Simulation summary

crystal  system  functional  remark  result
the reaction Mo(CO)6* → Mo(CO)5* + CO* on Mo(110) precovered with 9.1 CO per nm²  1.75 nm² cell  optB88-vdW//rev-vdW-DF2  the same calculation in rev-vdW-DF2 missed its lab check on clean surfaces' barriers  forward activation barrier from the adsorbed reactant 0.58 eV; E_a,app (from the gas-phase reactant) -1.82 eV; transition-state energy relative to that on the clean surface, both referenced to the gas phase 2.55 eV
Al(C₂H₅)Cl₂* → Al(C₂H₅)Cl* + Cl* on the Al-terminated θ-CuAl₂(001) surface  -  r2SCAN+rVV10//rev-vdW-DF2  the same calculation in rev-vdW-DF2 missed its lab check  forward activation barrier from the adsorbed reactant 0.44 eV; E_a,app (from the gas-phase reactant) -1.37 eV
loss of one H atom from adsorbed CH₂C(CH₂)O to the Ru(10-15) surface, leaving CH₂C(CH)O* and H*  -  optB88-vdW//rev-vdW-DF2  the same calculation in rev-vdW-DF2 missed its lab check  forward activation barrier from the adsorbed reactant 0.75 eV
formation of NH₂* and CH* from CHNH₂* on (10-11)-oriented hexagonal MoSi₂ with a terminating Si layer  -  r2SCAN+rVV10//rev-vdW-DF2  the same calculation in rev-vdW-DF2 missed its lab check  forward activation barrier from the adsorbed reactant 0.75 eV
surface reaction CH₃(a) → CH₂(a) + H(a) on the Si termination of TiSi(210) (unit cell axes b < c < a)  -  RPBE//rev-vdW-DF2  -  forward activation barrier from the adsorbed reactant 0.95 eV
CN_ad → C_ad + N_ad on the (211) surface of Rh  -  r2SCAN+rVV10//rev-vdW-DF2  the same calculation in rev-vdW-DF2 missed its lab check; the slab's lower magnetic state isn't used  forward activation barrier from the adsorbed reactant 1.67 eV
SiClN(CH₃)₂(ads) → N(CH₃)₂(ads) + SiCl(ads) on C49-TiSi₂(021) (Si termination, a < c < b)  -  RPBE//rev-vdW-DF2  -  forward activation barrier from the adsorbed reactant 0.21 eV
the reaction Ir(acac)3* → Ir(acac)2* + acac* on Ir(111) precovered with 3.7 NH per nm²  1.61 nm² cell, acac: acetylacetonate  optB88-vdW//rev-vdW-DF2  the same calculation in rev-vdW-DF2 missed its lab check on clean surfaces' barriers; the search may have missed a lower arrangement of the layer  forward activation barrier from the adsorbed reactant 1.73 eV; E_a,app (from the gas-phase reactant) 0.25 eV
the reaction AlH2F* → AlH2* + F* on Al-terminated γ-TiAl(110)  -  optB88-vdW//rev-vdW-DF2  the same calculation in rev-vdW-DF2 missed its lab check; a bond is so stretched that an adsorbate may be little more than its pieces  forward activation barrier from the adsorbed reactant 0.56 eV
CH₃CH₂CH₂CH₂(ads) → CH₃CH₂CH₂CH(ads) + H(ads) on Al₃Sc(111) with mixed Al/Sc termination  -  RPBE//rev-vdW-DF2  -  forward activation barrier from the adsorbed reactant 1.03 eV
reaction Mo((CH3)3CN)2(N(CH3)2)2(NH2)* → Mo((CH3)3CN)2(N(CH3)2)2* + NH2* on Mo/N-terminated β-Mo2N(001)  -  rev-vdW-DF2  this method missed its lab check  forward activation barrier from the adsorbed reactant 0.40 eV
the reaction Ru(cyclo[C(CHCH3)CHCHCHCH])* → Ru* + cyclo[C(CHCH3)CHCHCHCH]* on Al-terminated RuAl(100)  -  rev-vdW-DF2  this method missed its lab check; DFT didn't follow the whole path; the saddle is mainly another motion than the bond's breaking  forward activation barrier from the adsorbed reactant 1.15 eV
cleavage of hydrogen from surface-bound C₂H₆, with C₂H₅ and H both staying adsorbed, on Al₃Ti(110) terminated by aluminum  -  rev-vdW-DF2  this method missed its lab check  forward activation barrier from the adsorbed reactant 1.60 eV; E_a,app (from the gas-phase reactant) 1.40 eV
reaction Ti(N(CH3)2)Cp(NH)* → Ti(N(CH3)2)CpN* + H* on N/Ti-terminated TiN(100)  -  r2SCAN+rVV10//rev-vdW-DF2  the same calculation in rev-vdW-DF2 missed its lab check  forward activation barrier from the adsorbed reactant 1.58 eV
cyclo[CCHCHCHCH]_ads → cyclo[CCCHCHCH]_ads + H_ads at the Ni/Si-terminated NiSi(111) surface  -  RPBE//rev-vdW-DF2  -  forward activation barrier from the adsorbed reactant 0.88 eV
CH₃C(CH₃)NCCHN(ads) → CH₃C(CH₂)NCCHN(ads) + H(ads) on CoSi(100) with mixed Co/Si termination  -  RPBE//rev-vdW-DF2  -  forward activation barrier from the adsorbed reactant 0.78 eV
SiCl₂F₂(ads) → SiCl₂F(ads) + F(ads) on Ni-terminated δ-Ni₂Si(100) (axes b < a < c)  -  optB88-vdW//rev-vdW-DF2  the same calculation in rev-vdW-DF2 missed its lab check; the path may rise further; only an estimate, as no saddle converged; further bonds break past the saddle  forward activation barrier from the adsorbed reactant 0.14 eV; E_a,app (from the gas-phase reactant) -0.64 eV
reaction Al(N(CH3)2)2(iPr-amd)* → Al(N(CH3)2)(iPr-amd)* + N(CH3)2* on Al/Ni-terminated NiAl(110)  iPr-amd: N,N'-diisopropylacetamidinate  r2SCAN+rVV10//rev-vdW-DF2  the same calculation in rev-vdW-DF2 missed its lab check  forward activation barrier from the adsorbed reactant 0.32 eV; E_a,app (from the gas-phase reactant) -1.85 eV